Computed values

Task: estimate the optB88-vdW result for MoPt2-type VPt2 (space group Immm).
Answer: density of states within about 0.2 eV of the Fermi level 0.680 states/eV per atom and mean Fermi velocity 4.721 10⁵ m/s

Task: estimate the WC result for PdTe2 (space group P-3m1) (-3% strain applied along the [11-20] axis).
Answer: density of states within about 0.2 eV of the Fermi level 0.504 states/eV per atom, mean Fermi velocity 6.890 10⁵ m/s, energy relative to the unstrained cell 4.563 meV/atom and uniaxial stress, positive in tension -1.954 GPa

Task: estimate the PBEsol result for Ni3Si (space group Pm-3m) (-1.6% uniaxial strain along [110]) (remark: doubtful).
Answer: density of states within about 0.2 eV of the Fermi level 0.448 states/eV per atom

Task: estimate the LDA result for NaAlSi (space group P4/nmm).
Answer: density of states within about 0.2 eV of the Fermi level 0.150 states/eV per atom